r2SCAN predicts that InW5B18 in P3m1, trigonal has a bulk modulus B of 235 GPa.